Simulation summary

Calculations on the reaction Mo(CH2CHCH2)Cp(CO)2* + H* → MoCp(CO)2* + CH3CHCH2* on Mo(110) with harmonic transition-state theory on r2SCAN+rVV10//rev-vdW-DF2 (remark: the same calculation in rev-vdW-DF2 missed its lab check on barriers; only an estimate, as no saddle converged) yield a log10 of the site-normalized forward rate constant in s⁻¹ at unit coverages, 200 °C of -4.2, a log10 of the site-normalized forward rate constant in s⁻¹ at unit coverages, 300 °C of -0.9, a log10 of the site-normalized forward rate constant in s⁻¹ at unit coverages, 400 °C of 1.4 and a log10 of the reverse rate coefficient in s⁻¹ per surface site at 300 °C, for unit coverages of the reacting species of -6.9.
Calculations on CH3O(ads) → CH3(ads) + O(ads) on the Ru(10-15) surface with harmonic transition-state theory on RPBE//rev-vdW-DF2 yield a decadic logarithm of the forward rate coefficient in s⁻¹ at 200 °C of -1.8, a decadic logarithm of the forward rate coefficient in s⁻¹ at 300 °C of 0.8, a decadic logarithm of the forward rate coefficient in s⁻¹ at 400 °C of 2.6 and a log10 of the reverse rate coefficient in s⁻¹ per surface site at 300 °C, for unit coverages of the reacting species of -7.4.